Simulation summary

Q: What does RPBE give for W substituting for Ni at the Σ5 (210)[001] symmetric tilt grain boundary in CsCl-type NiAl (one solute atom per 0.73 nm²) (remark: not checked against measurements)?
A: The Δ(2γ_int) per solute atom in the Rice-Wang model, solute at its most stable site on either fracture surface (negative = embrittling) is -0.10 eV.

Task: estimate the r2SCAN+rVV10 result for the band of the symmetric Si-O stretch of O bonded to C and Si (mixed with the skeletal bend at Si bonded to C and three O; the higher in wavenumber of 2 such; one mode per cell) at the reacting site after the step O-H* + SiPh(OMe)3 → O-SiPh(OMe)2* + MeOH on hydroxylated (0001) surface of α-Al<sub>2</sub>O<sub>3</sub> at a bridging OH coverage of 15.3 nm⁻² (in-plane cell area of 1.4 nm²) (remark: the product may have lower forms).
Answer: average length of the bonds undergoing the stretching vibration 1.653 angstrom, axial component of the bond's Cartesian interatomic force constant 21.7 eV/Å² and band composition (share of the assigned motion) 34 %

Q: What does LAK on r2SCAN geometries give for an O atom (bonded to 3 In; 3.38 Å from the defect) at an O vacancy with one H 3.0 Å away (charge -1; as H on metal; the missing O was bonded to 2 In and 1 Zn; the metals nearest to the vacant site are In at 1.4 Å, In at 2.4 Å, Zn at 2.6 Å, Ga at 3.1 Å and In at 3.7 Å) in low-density a-InGaZnO<sub>4</sub> model with ρ = 4.75 g·cm⁻³ (remark: such values missed their lab check; a learned potential made the glass; metals trap two of the electrons, and in HSE06 such forms are almost never as stable as charge +1)?
A: The ¹⁷O quadrupolar coupling constant C_Q is 5.27 MHz.

Q: What does transition-state theory with Eckart tunneling on PBE0-D3(BJ)//ωB97X-D3(BJ) give for the gas-phase oxygen transfer Rh(Me-amd)(CO)2 + N2O → RhO(Me-amd)(CO)2 + N2 (Me-amd: N,N'-dimethylacetamidinate) (remark: the same calculation in ωB97M-V missed its lab check on rates; part of the path wasn't followed, so the barrier may be higher; a far lower saddle may exist)?
A: The log₁₀[k<sub>∞</sub>(100 °C)/(cm³ molec⁻¹ s⁻¹)] is -40.0, the log₁₀[k<sub>∞</sub>(200 °C)/(cm³ molec⁻¹ s⁻¹)] is -34.3, the log₁₀[k<sub>∞</sub>(300 °C)/(cm³ molec⁻¹ s⁻¹)] is -30.5 and the log₁₀[k<sub>∞</sub>(400 °C)/(cm³ molec⁻¹ s⁻¹)] is -27.8.